Calculated properties

1. SiO2(101) (α-cristobalite, 4.9 single silanols/nm²), band of the symmetric C-H stretch of CH3 bonded to C (one mode per cell) at the reacting site after the step O-H* + Hf(MeCp)2Me(OMe) → O-Hf(MeCp)Me(OMe)* + MeCpH, simulation cell of 1.6 nm²: rev-vdW-DF2 (remark: the product may have lower forms) mean length of the stretching bonds 1.102 Å